Computed values

## SrHgSn in P63mc, r2SCAN structure
LAK + Boltzmann transport with a constant mean free path results
remark: the same calculation in r2SCAN missed its lab check; its Fermi surface is small, so slight doping could change this greatly
apparent carrier density from the size of the mean Hall coefficient at 295 K: 0.0863 ×10²² cm⁻³
Hall mobility at 295 K per nm of mean free path: 4.01 cm²/(V s)

## hexagonal Zr$_{5}$Sn$_{3}$Si in P6$_{3}$/mcm, No. 193, at the r2SCAN equilibrium geometry
r²SCAN+SOC + Boltzmann transport with a constant mean free path results
remark: the same calculation in r2SCAN missed its lab check; so anisotropic that a polycrystal's value can lie far from the mean
apparent carrier density from the size of the mean Hall coefficient at 295 K: 3.79 ×10²² cm⁻³
Hall mobility at 295 K per nm of mean free path: 0.693 cm²/(V s)

## orthorhombic LuPtGa in Pnma, No. 62, geometry optimized at the r²SCAN level, axis convention b < a < c
PBEsol + Boltzmann transport with a constant mean free path results
remark: the same calculation in r2SCAN missed its lab check; so anisotropic that a polycrystal's value can lie far from the mean
apparent carrier density from the size of the mean Hall coefficient at 295 K: 16.1 ×10²² cm⁻³
Hall mobility at 295 K per nm of mean free path: 0.275 cm²/(V s)

## rhombohedral RbGa$_{7}$ in R$\bar{3}$m, No. 166, at the r2SCAN equilibrium geometry
r²SCAN+SOC + Boltzmann transport with a constant mean free path results
remark: the same calculation in r2SCAN missed its lab check; so anisotropic that a polycrystal's value can lie far from the mean
apparent carrier density from the size of the mean Hall coefficient at 295 K: 0.113 ×10²² cm⁻³
Hall mobility at 295 K per nm of mean free path: 11.1 cm²/(V s)

## hexagonal BaPdAs in P$\bar{6}$m2, No. 187, at the r2SCAN equilibrium geometry
HSE06 + Boltzmann transport with a constant mean free path results
remark: the same calculation in r2SCAN missed its lab check; without dispersion, so weakly bound layers or chains may lie too far apart; so anisotropic that a polycrystal's value can lie far from the mean
apparent carrier density from the size of the mean Hall coefficient at 295 K: 0.702 ×10²² cm⁻³
Hall mobility at 295 K per nm of mean free path: 4.53 cm²/(V s)

## rocksalt tin monoarsenide, at the r2SCAN equilibrium geometry
r²SCAN + Boltzmann transport with a constant mean free path results
remark: this method missed its lab check
apparent carrier density from the size of the mean Hall coefficient at 295 K: 2.42 ×10²² cm⁻³
Hall mobility at 295 K per nm of mean free path: 2.68 cm²/(V s)

## W3Ni2N in P4132, r2SCAN structure
PBEsol + Boltzmann transport with a constant mean free path results
remark: the same calculation in r2SCAN missed its lab check
apparent carrier density from the size of the mean Hall coefficient at 295 K: 3.62 ×10²² cm⁻³
Hall mobility at 295 K per nm of mean free path: 0.481 cm²/(V s)

## Ru7B3 in P63mc, r2SCAN structure
r²SCAN + Boltzmann transport with a constant mean free path results
remark: this method missed its lab check
apparent carrier density from the size of the mean Hall coefficient at 295 K: 2.73 ×10²² cm⁻³
Hall mobility at 295 K per nm of mean free path: 1.54 cm²/(V s)

## tetragonal SrSnP in P4/nmm, No. 129, at the r2SCAN equilibrium geometry
PBEsol + Boltzmann transport with a constant mean free path results
remark: the same calculation in r2SCAN missed its lab check; without dispersion, so weakly bound layers or chains may lie too far apart; so anisotropic that a polycrystal's value can lie far from the mean
apparent carrier density from the size of the mean Hall coefficient at 295 K: 2.33 ×10²² cm⁻³
Hall mobility at 295 K per nm of mean free path: 1.01 cm²/(V s)

## tetragonal LiPdH in P4/mmm, No. 123, at the r2SCAN equilibrium geometry
r²SCAN + Boltzmann transport with a constant mean free path results
remark: this method missed its lab check
apparent carrier density from the size of the mean Hall coefficient at 295 K: 6.46 ×10²² cm⁻³
Hall mobility at 295 K per nm of mean free path: 0.654 cm²/(V s)

## YCo2B2 in I4/mmm, r2SCAN structure
r²SCAN+SOC + Boltzmann transport with a constant mean free path results
remark: the same calculation in r2SCAN missed its lab check
apparent carrier density from the size of the mean Hall coefficient at 295 K: 2.84 ×10²² cm⁻³
Hall mobility at 295 K per nm of mean free path: 1.53 cm²/(V s)

## cubic Na$_{3}$Pt$_{4}$Ge$_{4}$ in I$\bar{4}$3m, No. 217, at the r2SCAN equilibrium geometry
r²SCAN + Boltzmann transport with a constant mean free path results
remark: this method missed its lab check
apparent carrier density from the size of the mean Hall coefficient at 295 K: 2.67 ×10²² cm⁻³
Hall mobility at 295 K per nm of mean free path: 0.948 cm²/(V s)

## hexagonal LaPdTl in P$\bar{6}$2m, No. 189, at the r2SCAN equilibrium geometry
HSE06 + Boltzmann transport with a constant mean free path results
remark: the same calculation in r2SCAN missed its lab check; so anisotropic that a polycrystal's value can lie far from the mean
apparent carrier density from the size of the mean Hall coefficient at 295 K: 1.33 ×10²² cm⁻³
Hall mobility at 295 K per nm of mean free path: 2.46 cm²/(V s)

## orthorhombic ZrCuSi in Pnma, No. 62, geometry optimized at the r²SCAN level, axis convention b < a < c
r²SCAN+SOC + Boltzmann transport with a constant mean free path results
remark: the same calculation in r2SCAN missed its lab check
apparent carrier density from the size of the mean Hall coefficient at 295 K: 2.13 ×10²² cm⁻³
Hall mobility at 295 K per nm of mean free path: 1.50 cm²/(V s)

## orthorhombic YPdSn in Pnma, No. 62, geometry optimized at the r²SCAN level, axis convention b < a < c
r²SCAN + Boltzmann transport with a constant mean free path results
remark: this method missed its lab check
apparent carrier density from the size of the mean Hall coefficient at 295 K: 2.25 ×10²² cm⁻³
Hall mobility at 295 K per nm of mean free path: 1.47 cm²/(V s)

## hexagonal LaGaBi$_{2}$ in P6/mmm, No. 191, at the r2SCAN equilibrium geometry
PBEsol + Boltzmann transport with a constant mean free path results
remark: the same calculation in r2SCAN missed its lab check; without dispersion, so weakly bound layers or chains may lie too far apart; so anisotropic that a polycrystal's value can lie far from the mean
apparent carrier density from the size of the mean Hall coefficient at 295 K: 1.13 ×10²² cm⁻³
Hall mobility at 295 K per nm of mean free path: 1.72 cm²/(V s)

## metallic silver, at the r2SCAN equilibrium geometry
r²SCAN + Boltzmann transport with a constant mean free path results
remark: this method missed its lab check
apparent carrier density from the size of the mean Hall coefficient at 295 K: 8.72 ×10²² cm⁻³
Hall mobility at 295 K per nm of mean free path: 0.840 cm²/(V s)

## orthorhombic CaAg$_{2}$ in Imma, No. 74, r2SCAN-optimized geometry with lattice parameters a < b < c
r²SCAN+SOC + Boltzmann transport with a constant mean free path results
remark: the same calculation in r2SCAN missed its lab check
apparent carrier density from the size of the mean Hall coefficient at 295 K: 1.50 ×10²² cm⁻³
Hall mobility at 295 K per nm of mean free path: 2.71 cm²/(V s)

## Cu2Al3 in P-3m1, r2SCAN structure
PBEsol + Boltzmann transport with a constant mean free path results
remark: the same calculation in r2SCAN missed its lab check
apparent carrier density from the size of the mean Hall coefficient at 295 K: 3.36 ×10²² cm⁻³
Hall mobility at 295 K per nm of mean free path: 1.41 cm²/(V s)

## tetragonal Hf$_{3}$Ir$_{5}$B$_{2}$ in P4/mbm, No. 127, at the r2SCAN equilibrium geometry
r²SCAN+SOC + Boltzmann transport with a constant mean free path results
remark: the same calculation in r2SCAN missed its lab check; so anisotropic that a polycrystal's value can lie far from the mean; numerically unsure, as it hardly conducts in one direction
apparent carrier density from the size of the mean Hall coefficient at 295 K: 0.102 ×10²² cm⁻³

## hexagonal La$_{7}$Pt$_{3}$ in P6$_{3}$mc, No. 186, at the r2SCAN equilibrium geometry
r²SCAN+SOC + Boltzmann transport with a constant mean free path results
remark: the same calculation in r2SCAN missed its lab check; the mean Hall coefficient's sign depends on the scattering that is assumed
apparent carrier density from the size of the mean Hall coefficient at 295 K: 1.27 ×10²² cm⁻³
Hall mobility at 295 K per nm of mean free path: 1.28 cm²/(V s)

## orthorhombic Ca$_{2}$MgPt$_{2}$ in Immm, No. 71, r2SCAN-optimized geometry with lattice parameters a < b < c
PBEsol + Boltzmann transport with a constant mean free path results
remark: the same calculation in r2SCAN missed its lab check
apparent carrier density from the size of the mean Hall coefficient at 295 K: 40.0 ×10²² cm⁻³
Hall mobility at 295 K per nm of mean free path: 0.105 cm²/(V s)

## fluorite-type NbH2 in Fm-3m, r2SCAN structure
PBEsol + Boltzmann transport with a constant mean free path results
remark: the same calculation in r2SCAN missed its lab check
apparent carrier density from the size of the mean Hall coefficient at 295 K: 4.64 ×10²² cm⁻³
Hall mobility at 295 K per nm of mean free path: 1.64 cm²/(V s)

## antiperovskite Sc$_{3}$InC in Pm$\bar{3}$m, No. 221, at the r2SCAN equilibrium geometry
LAK + Boltzmann transport with a constant mean free path results
remark: the same calculation in r2SCAN missed its lab check; its Fermi surface is small, so slight doping could change this greatly
apparent carrier density from the size of the mean Hall coefficient at 295 K: 0.0503 ×10²² cm⁻³
Hall mobility at 295 K per nm of mean free path: 6.75 cm²/(V s)